Computed values

Co₂SnPb₃ (space group Fmm2) | DFT-PBEsol (remark: doubtful: the cell and its end members may not have kept one structure) | formation energy referenced to the I4/mcm phases of CoSn₂ and CoPb₂ 16.29 meV/atom